Calculated properties

* InSc2S (R-3m, rhombohedral): r2SCAN relative excess of the density of states just below the Fermi level over that just above 13 %, DOS on the side of E_F with fewer states 0.41 per eV per atom
* Ni2Sb3 (R-3c, rhombohedral): r2SCAN G 40 GPa, modulus of elasticity in tension 107 GPa
* Cd2MnTe3 (Imm2): HSE06 theoretical E_g 2.1 eV
* AlY5Se4 (I4/m, tetragonal), (1 1 0) facet: r2SCAN γ_surf 0.8 J/m²
* Co5Mg2GeB2 (P4/mbm, tetragonal): r2SCAN G 106 GPa, modulus of elasticity in tension 263 GPa
* Ni4NaP3 (P4/mmm, tetragonal): r2SCAN cell volume per atom 13 Å^3/atom
* Al4FeNd (Pmma, orthorhombic): r2SCAN ρ 4.76 g cm⁻³, formation energy ΔE_cp relative to the most competing phases 38 meV/atom, DOS at E_F 0.36 per eV per atom
* SrNaAs (P-62m, hexagonal): r2SCAN+rVV10 ρ 3.85 g cm⁻³, formation energy ΔE_cp relative to the most competing phases -78 meV/atom, cohesive energy E_c 3.12 eV per atom
* Ca2ZrF8 (I-42m): r2SCAN G 31 GPa, modulus of elasticity in tension 83 GPa
* SnCdSbP (I212121, orthorhombic): r2SCAN+rVV10 (remark: without spin-orbit coupling) theoretical E_g 0.1 eV
* Mn8Al (Fmmm): r2SCAN net magnetic moment μ 0.0 μB/atom
* HgMgSe2 (Pmn21, orthorhombic): GW (G₀W₀@HSE06) theoretical E_g 1.8 eV
* K2CeTe3O12 (R-3m): r2SCAN net magnetic moment μ 0.0 μB/atom
* Sb4As2Se3 (C2/m), (10-1) surface: r2SCAN+rVV10 ionization potential 4.7 eV
* Sn2InSb (I-42d, tetragonal): r2SCAN+rVV10 energy of the α-NaFeO2-type polymorph relative to this structure 32 meV/atom
* AuLaBaS3 (Cmcm, orthorhombic): G₀W₀@r2SCAN (with r2SCAN's spin-orbit coupling added) theoretical E_g^dir (G0W0+SOC) 2.81 eV, theoretical difference between the direct and fundamental band gaps (G0W0+SOC) 0.03 eV